According to r²SCAN, an interstitial silver atom in wurtzite BeO (#186) (remark: this charge state isn't settled) has a nearest-neighbor Ag-Be distance (charge state -3) of 2.05 Å and a nearest-neighbor Ag-O distance (charge state -4) of 2.05 Å.